Simulation summary

Task: estimate the r2SCAN meta-GGA result for La$_2$Pd$_4$CuZn$_3$ (P$\bar{4}$m2, #115) (remark: metallic, and in good metals electrons carry most of the heat).
Answer: ratio of bulk modulus to shear modulus 5.05, longitudinal speed of sound 3.92 km/s, transverse elastic wave velocity v$_t$ 1.55 km/s, v$_m$ 1.76 km/s, T$_D$ 196 K and minimum lattice contribution to the thermal conductivity 0.55 W/(m·K)

Q: What does HSE06 hybrid DFT give for La3NbO4S3 (Pna21)?
A: The theoretical smallest direct gap is 3.56 eV and the theoretical band-gap energy (incl. SOC) is 3.54 eV.

Q: What does r2SCAN meta-GGA give for MgRhPtGa (F-43m)?
A: The optical dielectric constant (real part, 633 nm) is -2.3 and the imaginary part of the dielectric function at 633 nm is 16.

Task: estimate the r2SCAN meta-GGA result for Ti$_4$NbAl$_3$ (P4/mmm, #123).
Answer: enthalpy of formation -0.4 eV atom⁻¹